Computed values

DFT-r2SCAN gives a (010) slab of Ti4Ni2P3 [Amm2] (d_slab = 16.1 Å) a calculated band gap of 0.0 eV.
HSE03+SOC gives TaNbAgS4 [P3m1] a calculated band gap of 0.0 eV.
DFT-HSE06 gives TiMo2Si6 [C222] a calculated band gap of 0.0 eV.
DFT (LDA) predicts that the (100) surface of Pd7CuP2 [I4/mmm] (7.8 Å film) has a calculated band gap of 0.0 eV.
WC predicts that a (100)-oriented film of WPt2Ni (thickness ≈ 10 Å, indexed as {110} in the underlying tetragonal cell, Pd substituted for the outermost Ni) has a calculated band gap of 0.0 eV.
DFT-HSE06 gives a (110) slab of YScAuAg [P4mm] (d_slab = 4.9 Å) a calculated band gap of 0.0 eV.
HISS predicts that a (101) slab of Nb2MoGa2 [P4/mbm] (d_slab = 9.3 Å) has a calculated band gap of 0.0 eV.
DFT-r2SCAN gives K2BeO2 [P21/c] a calculated band gap of 3.7 eV.
DFT-PBEsol predicts that a (10-10) slab of La4AgZn2Al [R-3m] (d_slab = 4.6 Å) has a calculated band gap of 0.0 eV.
DFT-HSE06 predicts that a (100) film of Ir2CoNi (about 7 Å thick) has a calculated band gap of 0.0 eV.
DFT-HSE06 predicts that Zr3Mn3Ge2Si [P-62m] has a calculated band gap of 0.0 eV.
DFT-PBEsol gives MgHg2MnTe4 [P-4m2] a calculated band gap of 0.0 eV.